Simulation summary

GeBiSbS4, freestanding sheet
functional: MS2
electron affinity (EA): 4.9 eV